DFT results

When the etch step (*O)3Si(OH) + HCl(g) → (*O)2SiCl(OH) + *OH (HCl breaking the Si-O back bond) on OH-terminated α-cristobalite SiO₂(101) (4.9 single silanols/nm²) (in-plane supercell area: 1.63 nm2) is calculated with r²SCAN+rVV10, the ZPVE correction to the activation barrier from the adsorbed state is 0.08 eV, the zero-point vibrational energy correction to the TS energy, with separated reactants as the zero of energy is 0.15 eV, the ΔZPE_ads (before reaction) is 0.06 eV and the ΔZPE of reaction (separated reactants → product) is 0.15 eV.
When the reaction SiH4(g) + Cl* → SiH3* + HCl(g) (exchange with a surface group; the two bonds swap partners) at a surface Si atom on Cl-covered Si(001)-2×1 (2.36 nm² cell) is calculated with r²SCAN+rVV10 (remark: other bonds change too), the difference in zero-point energy between the transition state and the adsorbed state is -0.05 eV, the ZPE correction to the apparent activation barrier, measured from the separated reactants is -0.02 eV and the zero-point energy correction to the reaction energy from the separated reactants to the separated products is -0.01 eV.